First-principles data

When Mg replacing Mn in tetragonal Mn₂Al [I4/mmm] (1/18 substitution) is calculated with r²SCAN+rVV10 (remark: doubtful: the average over energy may be far from the value at the Fermi level itself, and can even change the other way), the DOS within ~0.4 eV of E_F is 0.808 states/eV per atom.
We ran MACE-MPA-0 (machine-learned potential) on hexagonal Sc₃CoAl₃Sn₂ [P6̄2m] (remark: without LO-TO splitting) and found that its highest-frequency Γ mode without LO–TO splitting is 341 cm-1.